Simulation summary

rev-vdW-DF2 run on alpha-cristobalite SiO2 (101) surface carrying 4.9 × 10¹⁴ single silanols/cm², band of the antisymmetric Mo-N stretch of N bonded to two C and Mo (mixed with the symmetric N-C stretch of CH3 bonded to N; rock of CH3 bonded to N; one mode per cell) at the reacting site after the step O-Mo(NMe2)3* → O-MoH(NMe2)2* + MeN=CH2 (earlier: Mo(NMe2)4 binds at O-H and loses NMe2 as HNMe2), 1.6 nm² supercell (remark: the product may have lower forms) finished: mean length of the stretching bonds = 1.909 Å